Computed values

Calculations on a C atom (bonded to H and 2 C; one of 2 alike) of intact adsorbed (1,5-cyclooctadiene)(ethylcyclopentadienyl)iridium on bare Ir(111) (coverage 0.63 per nm²) with r2SCAN ΔSCF on r2SCAN+rVV10 geometries (remark: not checked against measurements; partly dissociated, with a bond stretched by over 18%) yield an initial-state part of the C 1s shift (relative to C bonded to H, 2 C and Ir in gaseous Ir(EtCp)(cod), a mean over 2 such atoms, after adding the adsorbate-free surface's work function) of 0.99 eV.